Computed values

When CaMn2PN in Cmcm is calculated with r²SCAN, the rms vibrational amplitude of Ca in the a direction at 298 K is 0.080 Å, the rms displacement u_rms of Ca along [010] at T = 298 K is 0.081 Å, the rms displacement of Ca along c at 298 K is 0.078 Å, the rms vibrational amplitude of Mn in the a direction at 298 K is 0.077 Å, the rms displacement u_rms of Mn along [010] at T = 298 K is 0.068 Å and the rms displacement of Mn along c at 298 K is 0.070 Å.
We ran r2SCAN + SOC on holes in SrAlO(BO3) in Pccn (remark: The holes are so heavy that they may hop rather than move in bands, which the calculation assumes) and found that its thermoelectric power at 900 K and a carrier density of 1e+18 cm⁻³ is 816 uV/K, its thermoelectric power at 900 K and a carrier density of 1e+19 cm⁻³ is 618 uV/K, its thermoelectric power at 900 K and a carrier density of 1e+20 cm⁻³ is 419 uV/K and its thermoelectric power at 900 K and a carrier density of 1e+21 cm⁻³ is 217 uV/K.
We ran r2SCAN+rVV10 on C₁₈H₂₀CuN₄O₆ in P-1, No. 2 and found that its average on-site IFC (N) is 619 N/m, its average on-site IFC (H) is 228 N/m, its average on-site IFC (Cu) is 217 N/m, its average on-site IFC (C) is 814 N/m and its average on-site IFC (O) is 428 N/m.
We ran r²SCAN on BeP₂ in P2₁/c, No. 14 and found that its cv at 298 K is 0.769 kJ/(kg K).